Computed values

When Cs3Sb2Br9 (space group P-3m1) is calculated with the Wannier-Mott model (on r²SCAN's masses and permittivity) (remark: by the Wannier-Mott model), the theoretical binding energy of the exciton associated with the optical gap is 0.19 eV. When LiBe4In4Al5Si6N20 (space group Pc) is calculated with the Wannier-Mott model (on r²SCAN's masses and permittivity) (remark: by the Wannier-Mott model), the theoretical binding energy of the exciton associated with the optical gap is 0.19 eV. When Na$_{3}$Ba$_{3}$GaAs$_{4}$ (space group P6$_{3}$mc, no. 186) is calculated with the Wannier-Mott model (on r²SCAN's masses and permittivity) (remark: by the Wannier-Mott model), the theoretical binding energy of the exciton associated with the optical gap is 0.03 eV.